Simulation summary

* a-Si–Al–Y–O (18.7 at.% Si, 14.7 at.% Al, 2.9 at.% Y and 63.7 at.% O): r2SCAN (remark: a learned potential made the glass) computed gap with tail states 4.73 eV
* amorphous Al54Si36Y10 oxide: HSE06 (remark: a learned potential made the glass) computed gap with tail states 5.50 eV
* a-Si–Al–Ti–O (19.5 at.% Si, 14.5 at.% Al, 1.8 at.% Ti and 64.3 at.% O): HSE06 (remark: a learned potential made the glass) computed gap with tail states 4.33 eV
* a-Mg–Si–O–N (29.3 at.% Mg, 16.5 at.% Si, 37.9 at.% O and 16.3 at.% N): HSE06 (remark: a learned potential made the glass) computed gap with tail states 3.73 eV
* amorphous Si90Ti10 oxide: r2SCAN (remark: a learned potential made the glass) computed gap with tail states 4.19 eV
* a-Al–Si–Ta–O (19.9 at.% Al, 9.3 at.% Si, 6.4 at.% Ta and 64.4 at.% O): HSE06 (remark: a learned potential made the glass) computed gap with tail states 4.95 eV
* a-Al–Mg–Si–Y–O (16.5 at.% Al, 12.2 at.% Mg, 8.7 at.% Si, 3.3 at.% Y and 59.3 at.% O): HSE06 (remark: a learned potential made the glass) computed gap with tail states 5.23 eV
* a-La–Si–Ta–O–N (18.9 at.% La, 14 at.% Si, 4.9 at.% Ta, 49.8 at.% O and 12.5 at.% N): HSE06 (remark: a learned potential made the glass) computed gap with tail states 4.18 eV
* a-Ta–Si–La–O (14.4 at.% Ta, 11.2 at.% Si, 6.4 at.% La and 68 at.% O): HSE06 (remark: a learned potential made the glass) computed gap with tail states 4.95 eV
* a-Si–Al–La–O (19.5 at.% Si, 8.7 at.% Al, 7.9 at.% La and 63.9 at.% O): HSE06 (remark: a learned potential made the glass) computed gap with tail states 5.79 eV
* a-Al–Y–La–Si–O (16 at.% Al, 14.2 at.% Y, 6.7 at.% La, 2.6 at.% Si and 60.5 at.% O): r2SCAN (remark: a learned potential made the glass) computed gap with tail states 4.15 eV
* a-Si–Al–O (27.6 at.% Si, 6.9 at.% Al and 65.5 at.% O): HSE06 (remark: a learned potential made the glass) computed gap with tail states 6.08 eV
* a-Si–Mg–Al–Ti–O–N (14.9 at.% Si, 14.5 at.% Mg, 10.7 at.% Al, 2.6 at.% Ti, 41.3 at.% O and 16.1 at.% N): HSE06 (remark: a learned potential made the glass) computed gap with tail states 3.90 eV
* a-Y–Si–Al–Ta–O (12.9 at.% Y, 10.1 at.% Si, 7.9 at.% Al, 5 at.% Ta and 64 at.% O): HSE06 (remark: a learned potential made the glass) computed gap with tail states 5.46 eV
* a-Si–Al–O–N (22.6 at.% Si, 15.4 at.% Al, 49.6 at.% O and 12.4 at.% N): HSE06 (remark: a learned potential made the glass) computed gap with tail states 4.59 eV
* amorphous La45Al40.5Si14.5 oxide: r2SCAN (remark: a learned potential made the glass) computed gap with tail states 4.22 eV
* a-Si–Al–Sr–O (16.5 at.% Si, 15.4 at.% Al, 6.1 at.% Sr and 62.1 at.% O): r2SCAN (remark: a learned potential made the glass) computed gap with tail states 4.41 eV
* a-Si–La–O–N (33 at.% Si, 2.5 at.% La, 54.2 at.% O and 10.3 at.% N): HSE06 (remark: a learned potential made the glass) computed gap with tail states 5.20 eV